Simulation summary

Q: What does r2SCAN+rVV10 give for the reaction Si-Si + H2 → Si-H + H-Si of one molecule with one Si-Si bond in Si40O70 model of amorphous SiOₓ with x = 1.75 (at one 2.33 Å bond picked for a low transition state and as typical, with the attacked Si bonded to 3 O and 1 Si, and the leaving Si to 2 O and 2 Si at angles of 103°, 113° and 114° to the bond, in the product) (remark: the glass is a bond-switching model)?
A: The Bader charge of the attacked Si is 3.12 e, the Bader charge of the leaving Si is 2.49 e, the Bader charge of the molecule's attacking H is -0.69 e and the Bader charge of the transferred H is -0.66 e.